Simulation summary

- HfIr2Be (Fm-3m, no. 225): DFT (r2SCAN) heat of formation -0.77 eV per atom
- FeCrO3 (Pnma, no. 62): r2SCAN+rVV10 cell volume per atom 10.6 Å3/atom